formula, space group, system, functional, bulk modulus [GPa]
InGaSc₂N₄, #111, in the unit cell of InGaAl₂N₄, SevenNet-l3i5+D3(BJ) (machine-learned potential), 264